When monoclinic Sn2Ge2Si3 in #8 is calculated with r2SCAN meta-GGA, the computed gap between filled and empty levels is 0.000 eV. When a neutral Al-on-S antisite defect (site 2 of 3) in monoclinic Li5AlS4 in #11 (40-site supercell) is calculated with DD-RSH-CAM, the computed gap between filled and empty levels is 2.123 eV, the net spin moment of the cell is 1 μB and the largest spin moment on one atom is 0.225 μB. When a P dopant on a S site (site 2 of 2) in orthorhombic KHS in #26 (site fraction 1/8) is calculated with DD-RSH-CAM, the computed gap between filled and empty levels is 4.038 eV and the net spin moment of the cell is 1 μB. When Re substituting for Sn in Cu2ZnSnSe4 in I-42m (1 in 5) is calculated with r2SCAN meta-GGA (remark: doubtful: the moment doesn't fit the electron count, so bands are partly filled on this k-mesh), the computed gap between filled and empty levels is 0.000 eV. When a Ga dopant on a Ge site in monoclinic CoGeO3 (site fraction 1/8) is calculated with r2SCAN0, the computed gap between filled and empty levels is 2.038 eV, the net spin moment of the cell is 25 μB and the largest spin moment on one atom is 3.235 μB. When tetragonal VGeO4 in #82 is calculated with HSE06 hybrid DFT, the computed gap between filled and empty levels is 2.790 eV and the largest spin moment on one atom is 0.805 μB. When trigonal TiSn2Pt2Se10 in #156 is calculated with HSE06 hybrid DFT, the computed gap between filled and empty levels is 0.043 eV. We ran HISS on a neutral Ge vacancy in Lu2Ge2O7 in C2/m (33-atom cell) and found that its computed gap between filled and empty levels is 4.255 eV, its net spin moment of the cell is 4 μB and its largest spin moment on one atom is 0.901 μB. We ran DFT (PBEsol) on Mg2Cd4S3Se3 in P2/m and found that its computed gap between filled and empty levels is 0.000 eV. We ran HSE06 hybrid DFT on a Nb dopant on a Zn site in cubic ZnO2 (site fraction 1/8) and found that its computed gap between filled and empty levels is 1.813 eV, its net spin moment of the cell is 3 μB and its largest spin moment on one atom is 0.792 μB. When a Zn dopant on a Cu site in tetragonal RbCuO in #139 (site fraction 1/12) is calculated with HSE06 hybrid DFT (remark: doubtful: a missing or small moment may come from starting with too little spin, or none), the computed gap between filled and empty levels is 0.000 eV. We ran r2SCAN0 on a neutral Lu-site vacancy in cubic LuF3 in #221 (32-site supercell) and found that its computed gap between filled and empty levels is 5.093 eV, its net spin moment of the cell is 3 μB and its largest spin moment on one atom is 0.497 μB.